ZrRu4Si3 (space group P4/mmm) / DFT (r2SCAN) / phonon-limited in-plane resistivity ρab at 300 K: 22.00 μΩ·cm / ρc (phonon-limited, 300 K): 147.4 μΩ·cm / electron-phonon mass enhancement parameter λ: 0.257 / electronic mean free path at T = 300 K: 18.55 nm
Mo2Ru4AgAl (space group R-3m), on the lattice of Mo2Ru4CuAl / DFT-PBEsol / phonon-limited in-plane resistivity ρab at 300 K: 57.71 μΩ·cm / ρc (phonon-limited, 300 K): 39.17 μΩ·cm / electron-phonon mass enhancement parameter λ: 0.335 / electronic mean free path at T = 300 K: 7.217 nm
Ba2Zn3Si (space group P-6m2) / DFT (r2SCAN) / phonon-limited in-plane resistivity ρab at 300 K: 29.93 μΩ·cm / ρc (phonon-limited, 300 K): 130.1 μΩ·cm / electron-phonon mass enhancement parameter λ: 0.423 / electronic mean free path at T = 300 K: 5.880 nm
CaNiGa6 (space group P4/mmm), on the lattice of CaAuGa6 / DFT (r2SCAN) / phonon-limited in-plane resistivity ρab at 300 K: 16.04 μΩ·cm / ρc (phonon-limited, 300 K): 50.60 μΩ·cm / electron-phonon mass enhancement parameter λ: 0.557 / electronic mean free path at T = 300 K: 7.307 nm
Ti6LiAs2 (space group P-62m) / DFT (r2SCAN) / phonon-limited in-plane resistivity ρab at 300 K: 180.4 μΩ·cm / ρc (phonon-limited, 300 K): 61.19 μΩ·cm / electron-phonon mass enhancement parameter λ: 0.579 / electronic mean free path at T = 300 K: 1.582 nm
Mg2LaPd2 (space group I4/mmm) / DFT (r2SCAN) / phonon-limited in-plane resistivity ρab at 300 K: 14.29 μΩ·cm / ρc (phonon-limited, 300 K): 13.82 μΩ·cm / electron-phonon mass enhancement parameter λ: 0.287 / electronic mean free path at T = 300 K: 10.71 nm
ZrPt5As (space group P4/mmm) / DFT (r2SCAN) / phonon-limited in-plane resistivity ρab at 300 K: 48.80 μΩ·cm / ρc (phonon-limited, 300 K): 75.28 μΩ·cm / electron-phonon mass enhancement parameter λ: 0.365 / electronic mean free path at T = 300 K: 5.883 nm
SrCdSi (space group I-4m2) / DFT (r2SCAN) / phonon-limited in-plane resistivity ρab at 300 K: 52.42 μΩ·cm / ρc (phonon-limited, 300 K): 140.1 μΩ·cm / electron-phonon mass enhancement parameter λ: 0.483 / electronic mean free path at T = 300 K: 4.161 nm
Ti2AlC (space group R-3m) / DFT-PBEsol / phonon-limited in-plane resistivity ρab at 300 K: 11.55 μΩ·cm / ρc (phonon-limited, 300 K): 48.39 μΩ·cm / electron-phonon mass enhancement parameter λ: 0.190 / electronic mean free path at T = 300 K: 12.04 nm [lab value: Ti2AlC (211 MAX phase, P63/mmc): resistivity = 36 μΩ cm (300 K)]
ZnZr3N4 (space group I4/mmm) / DFT (r2SCAN) / phonon-limited in-plane resistivity ρab at 300 K: 25.38 μΩ·cm / ρc (phonon-limited, 300 K): 69.37 μΩ·cm / electron-phonon mass enhancement parameter λ: 0.818 / electronic mean free path at T = 300 K: 4.178 nm
LaIrAsO (space group P4/nmm) / DFT (r2SCAN) / phonon-limited in-plane resistivity ρab at 300 K: 41.60 μΩ·cm / ρc (phonon-limited, 300 K): 1031 μΩ·cm / electron-phonon mass enhancement parameter λ: 0.499 / electronic mean free path at T = 300 K: 4.176 nm
RuRh2Al3 (space group P4/mmm), on the lattice of RuCo2Al3 / DFT (r2SCAN) / phonon-limited in-plane resistivity ρab at 300 K: 4.200 μΩ·cm / ρc (phonon-limited, 300 K): 3.542 μΩ·cm / electron-phonon mass enhancement parameter λ: 0.148 / electronic mean free path at T = 300 K: 46.17 nm
SrAg2GaSi (space group I4mm) / DFT (r2SCAN) / phonon-limited in-plane resistivity ρab at 300 K: 21.14 μΩ·cm / ρc (phonon-limited, 300 K): 9.983 μΩ·cm / electron-phonon mass enhancement parameter λ: 0.393 / electronic mean free path at T = 300 K: 9.955 nm
Ir2RhZn (space group I-4m2) / DFT (r2SCAN) / phonon-limited in-plane resistivity ρab at 300 K: 8.425 μΩ·cm / ρc (phonon-limited, 300 K): 15.03 μΩ·cm / electron-phonon mass enhancement parameter λ: 0.208 / electronic mean free path at T = 300 K: 12.14 nm
Ti2VPt (space group P4/mmm) / DFT (r2SCAN) / phonon-limited in-plane resistivity ρab at 300 K: 17.63 μΩ·cm / ρc (phonon-limited, 300 K): 34.33 μΩ·cm / electron-phonon mass enhancement parameter λ: 0.490 / electronic mean free path at T = 300 K: 4.427 nm
Hf2Sn (space group I4/mcm), on the lattice of Hf2Ge / DFT-PBEsol / phonon-limited in-plane resistivity ρab at 300 K: 26.37 μΩ·cm / ρc (phonon-limited, 300 K): 12.30 μΩ·cm / electron-phonon mass enhancement parameter λ: 0.203 / electronic mean free path at T = 300 K: 13.08 nm
BaAuCuZn (space group R3m) / DFT (r2SCAN) / phonon-limited in-plane resistivity ρab at 300 K: 17.38 μΩ·cm / ρc (phonon-limited, 300 K): 59.07 μΩ·cm / electron-phonon mass enhancement parameter λ: 0.505 / electronic mean free path at T = 300 K: 6.471 nm
MgLaIrGe2 (space group I-4m2) / DFT (r2SCAN) / phonon-limited in-plane resistivity ρab at 300 K: 32.54 μΩ·cm / ρc (phonon-limited, 300 K): 33.09 μΩ·cm / electron-phonon mass enhancement parameter λ: 0.295 / electronic mean free path at T = 300 K: 7.367 nm
LaCuAl6 (space group P4/mmm) / DFT (r2SCAN) / phonon-limited in-plane resistivity ρab at 300 K: 20.27 μΩ·cm / ρc (phonon-limited, 300 K): 33.50 μΩ·cm / electron-phonon mass enhancement parameter λ: 0.287 / electronic mean free path at T = 300 K: 11.44 nm
Ti5AgAl4 (space group P4/mmm) / DFT (r2SCAN) / phonon-limited in-plane resistivity ρab at 300 K: 19.50 μΩ·cm / ρc (phonon-limited, 300 K): 50.03 μΩ·cm / electron-phonon mass enhancement parameter λ: 0.361 / electronic mean free path at T = 300 K: 4.865 nm
BaLaAu2As2 (space group P-3m1), on the lattice of BaLaNi2As2 / DFT (r2SCAN) / phonon-limited in-plane resistivity ρab at 300 K: 50.03 μΩ·cm / ρc (phonon-limited, 300 K): 462.7 μΩ·cm / electron-phonon mass enhancement parameter λ: 0.410 / electronic mean free path at T = 300 K: 5.083 nm
Sc2CuGa3 (space group P3m1) / DFT (r2SCAN) / phonon-limited in-plane resistivity ρab at 300 K: 16.53 μΩ·cm / ρc (phonon-limited, 300 K): 54.03 μΩ·cm / electron-phonon mass enhancement parameter λ: 0.105 / electronic mean free path at T = 300 K: 20.21 nm
ordered ZrCuGe0.5Si0.5Sb (space group P-4m2), on the lattice of Zr2Cu2GeSiAs2 / DFT-PBEsol / phonon-limited in-plane resistivity ρab at 300 K: 16.88 μΩ·cm / ρc (phonon-limited, 300 K): 46.87 μΩ·cm / electron-phonon mass enhancement parameter λ: 0.201 / electronic mean free path at T = 300 K: 14.71 nm
gold (Au) (space group R-3m) / DFT-PBEsol / phonon-limited in-plane resistivity ρab at 300 K: 2.777 μΩ·cm / ρc (phonon-limited, 300 K): 3.052 μΩ·cm / electron-phonon mass enhancement parameter λ: 0.201 / electronic mean free path at T = 300 K: 30.91 nm [lab value: Au (Fm-3m): electron–phonon coupling constant = 0.13 (femtosecond pump-probe reflectivity); Au (fcc, Fm-3m): resistivity = 2.22 μΩ cm (298 K), resistivity = 2.2 μΩ cm (293 K)]